When Sn$_{3}$Si$_{4}$C$_{3}$ in Cm is calculated with r²SCAN, the electronic DOS in a window of about ±0.4 eV centered on the Fermi energy is 0.168 states/eV per atom. We ran r²SCAN on the (110) surface of Pd3In2Sb in Cmcm (12.2 Å film) and found that its electronic DOS in a window of about ±0.2 eV centered on the Fermi energy is 0.441 states/eV per atom. When Te substituting for S (next to 3 Pt) in Sn2Pt3S2Se8 in P3m1 (1 in 6) is calculated with r²SCAN (remark: doubtful: it includes the strain energy of another functional's geometry), the substitution energy E$_{sub}$ is -0.05 eV. When a (110) slab of TiV$_{2}$ in I4/mmm (4.3-Å-thick slab) is calculated with PET-MAD-S 1.6 (machine-learned potential), the specific surface energy is 2.31 J/m2. When a (010) slab of Sr$_{3}$Au$_{4}$Al$_{2}$ in C2/m (9.1-Å-thick slab) is calculated with GGA-PBEsol, the theoretical energy gap is 0.00 eV. We ran GGA-PBEsol on Sb substituting for Cd in Ag2CdSiSe4 in I-42m (1 in 4) (remark: doubtful) and found that its M$_{tot}$ per cell is 0.185 Bohr magnetons and its highest spin magnetic moment among all atomic sites is 0.045 Bohr magnetons. We ran HSE on Tl substituting for Cd in a sheet of CdBr2 (1 in 12) and found that its unit-cell parameter a is 4.058 Å, its vertical distance between the top and bottom atoms is 3.188 Å, its mean distance between the dopant and its 6 nearest neighbours is 2.965 Å and its per-atom area change ΔA/A$_{0}$ is 1.214 %. When WNi$_{2}$Si$_{3}$ in Pmc2$_{1}$ is calculated with BLYP, the formation energy is -0.21 eV/atom. When a neutral missing S atom in Sr$_{3}$SSe$_{2}$ in P$\bar{3}$m1 (pure-element reservoirs, 24-atom supercell) is calculated with GGA-PBEsol, the formation energy E$_{f}$ is 4.82 eV. We ran r²SCAN on Zn substituting for Li in Li2Ba2ZrS5 in C2/m (1 in 6) and found that its unit-cell parameter a is 13.64 Å, its b lattice parameter is 4.016 Å, its c lattice constant is 9.652 Å, its mean distance between the dopant and its 4 nearest neighbours is 2.343 Å and its relative change in volume per atom is -0.445 %. We ran r²SCAN on a neutral missing Ru atom in TiRuCoGe in F$\bar{4}$3m (32-atom host supercell) and found that its electronic DOS in a window of about ±0.4 eV centered on the Fermi energy is 0.400 states/eV per atom, its spin polarization near E$_{F}$ is 81.44 %, its M$_{tot}$ per cell is 6.007 Bohr magnetons and its highest spin magnetic moment among all atomic sites is 1.202 Bohr magnetons. When a (001) slab of Ta$_{2}$Nb$_{2}$Ru in I4/mmm (16.3-Å-thick slab) is calculated with HSE (remark: doubtful: it includes the strain energy of another functional's geometry), the specific surface energy is 3.47 J/m2. When Ni$_{6}$ZnGe in P4/mmm is calculated with GGA-PBEsol, the magnetic moment per atom is 0.18 μ_B/atom. When a B substitutional on Zn in wurtzite ZnSe (1-in-18 replacement) is calculated with r2SCAN+rVV10 (remark: doubtful), the substitution energy E$_{sub}$ is 3.84 eV. We ran r²SCAN on a neutral missing Ge atom (next to 4 Ta, 4 V and 1 Zr) in ZrTaV$_{2}$Ge$_{2}$ in P4mm (24-atom host supercell) and found that its average outward breathing displacement of the defect's nearest neighbours is -0.056 Å and its maximum atomic displacement in the host lattice is 0.193 Å. We ran r²SCAN on a (10$\bar{1}$1) slab of In$_{3}$Se$_{2}$ in R$\bar{3}$m (10.5-Å-thick slab) and found that its ⟨d$_{NN}$⟩ is 2.812 Å, its slab thickness between the outermost nuclei is 9.610 Å and its shortest interatomic contact is 2.712 Å.